Simulation summary

Task: estimate the PBEsol result for the P_N defect (site 2 of 3) in yttrium tungsten nitride (YWN3) [Pm] (site fraction 1/21).
Answer: substitution energy 1.91 eV

Task: estimate the PBEsol result for the Pt_Ir defect in calcium zirconium iridium silicide (CaZrIr4Si4) [P4/mmm] (site fraction 1/12).
Answer: substitution energy 0.07 eV

Q: What does PBEsol give for the Pb_Sn defect in zirconium tin phosphide (Zr5Sn3P) [P6_3/mcm] (site fraction 1/12)?
A: The substitution energy is 0.76 eV.

Q: What does rev-vdW-DF2 give for the P_O defect (3-fold site) in zinc tungsten oxide (Zn2WO4) [C2/c] (site fraction 1/16) (remark: doubtful: it includes the strain energy of another functional's geometry)?
A: The substitution energy is 5.32 eV.

Q: What does LDA give for the Sn_In defect in Hf-Rh-In compound Hf3Rh2In3 [P31m] (site fraction 1/18) (remark: doubtful: it includes the strain energy of another functional's geometry)?
A: The substitution energy is -0.23 eV.

Task: estimate the r²SCAN result for Nb substituting for U in UB2 [P6/mmm] (1 in 12).
Answer: substitution energy 0.27 eV

Q: What does LDA give for the Pt_Al defect in Ru-Al compound RuAl2 [I4/mmm] (site fraction 1/18) (remark: doubtful: it includes the strain energy of another functional's geometry)?
A: The substitution energy is 0.39 eV.

Q: What does optB86b-vdW give for the Au_Sn defect in Cu-Sn compound Cu3Sn [P6_3/mmc] (site fraction 1/6) (remark: doubtful: it includes the strain energy of another functional's geometry)?
A: The substitution energy is -0.05 eV.